1. TiAlN2 (I4_1/amd), V_N–B complex, B coordinated by 3 Ti and 3 Al: r2SCAN+rVV10 on rescaled r2SCAN geometries (remark: not checked against measurements) interstitial B–vacancy binding energy without zero-point correction (positive = attractive) 6.26 eV, trapping energy of interstitial boron at the vacancy (positive if trapping is favourable, including r2SCAN zero-point energy) 6.27 eV
2. Ni2Si (Pnma), B trapped at a vacancy of Ni, the lowest of the inequivalent Ni sites, B next to 8 Ni, one Si atom moved from its own site to a site of Ni: PBEsol on rescaled r2SCAN geometries (remark: not checked against measurements; includes the vacancy's move to another kind of site) interstitial B–vacancy binding energy without zero-point correction (positive = attractive) 0.82 eV, trapping energy of interstitial boron at the vacancy (positive if trapping is favourable, including r2SCAN zero-point energy) 0.86 eV